First-principles data

1. Ni at the Σ5 (210)[001] symmetric tilt grain boundary in bcc Mo, substituting on the most compressed Mo site, one solute atom per 0.89 nm²: DFT (r2SCAN) (remark: this method missed its lab check) E_seg vs. substitutional solute in bulk Mo (E_seg < 0: segregation favored) -0.85 eV
2. F at the coincidence interface of Mo(110) with N-terminated TiN(111), substituting on the most compressed Mo site, one solute atom per 0.98 nm², matched at 14:13 surface cells, rotated by 0.8°, TiN strained by 0.2% and -2.7%: DFT (r2SCAN) (remark: not checked against measurements; an idealized interface, with no sites tried inside the TiN) E_seg vs. substitutional solute in bulk Mo (E_seg < 0: segregation favored) -1.76 eV
3. Ag at the Mo(110)/α-Al₂O₃(0001) coincidence interface with Al-terminated α-Al₂O₃, substituting on the most compressed Mo site, one solute atom per 0.77 nm², matched at 11:4 surface cells, rotated by 7.1°, Al2O3 strained by 2.4% and -3.9%: DFT (r2SCAN) (remark: not checked against measurements; an idealized interface, with no sites tried inside the Al2O3; the cell's two interfaces act on each other across the thin layer) E_seg vs. substitutional solute in bulk Mo (E_seg < 0: segregation favored) -0.44 eV
4. Co at the Mo(110)/β-Si₃N₄(0001) coincidence interface, substituting for Mo 1.2 Å from the interface plane, one solute atom per 1.05 nm², matched at 15:2 surface cells, rotated by 19.5°, Si3N4 strained by 3.6% and 1.5%: DFT (r2SCAN) (remark: not checked against measurements; an idealized interface, with no sites tried inside the Si3N4) E_seg vs. substitutional solute in bulk Mo (E_seg < 0: segregation favored) -1.20 eV
5. Mn-segregated Mo(110)/3C-SiC(111) coincidence interface, Si-terminated, substituting on the most compressed Mo site, one solute atom per 0.84 nm², matched at 6:5 surface cells, rotated by 19.5°, SiC strained by 2.3% and 0.2%: DFT (r2SCAN) (remark: not checked against measurements; an idealized interface, with no sites tried inside the SiC) E_seg vs. substitutional solute in bulk Mo (E_seg < 0: segregation favored) 0.01 eV
6. Re at the Mo(110)/TaN(0001) coincidence interface with N-terminated WC-type TaN, one solute atom per 1.05 nm², matched at 15:14 surface cells, rotated by 0.4°, TaN strained by 1.4% and -0.7%: RPBE (remark: not checked against measurements; an idealized interface, with no sites tried inside the TaN) energy change on moving the solute from a substitutional site in bulk Mo to the most stable segregation site -0.27 eV
7. Si at the coincidence interface of Mo(110) with N-terminated wurtzite AlN(000-1), one solute atom per 0.84 nm², matched at 6:5 surface cells, rotated by 19.5°, AlN strained by 1.4% and -0.6%: DFT (PBEsol) (remark: not checked against measurements; an idealized interface, with no sites tried inside the AlN) energy change on moving the solute from a substitutional site in bulk Mo to the most stable segregation site -0.37 eV
8. Si at the coincidence interface of Mo(110) with Ru(0001), one solute atom per 1.05 nm², matched at 15:16 surface cells, rotated by 24.7°, Ru strained by 3% and 0.9%: DFT (r2SCAN) (remark: not checked against measurements; an idealized interface, with no sites tried inside the Ru) energy change on moving the solute from a substitutional site in bulk Mo to the most stable segregation site -0.58 eV